the gas-phase EI fragmentation pathway MgF(OH) + e⁻ → Mg(OH) + F⁺ + 2e⁻ was studied in CCSD(T)//ωB97X-D3(BJ) (remark: not checked against measurements), where its thermodynamic threshold (T = 0 K) equals 23.42 eV.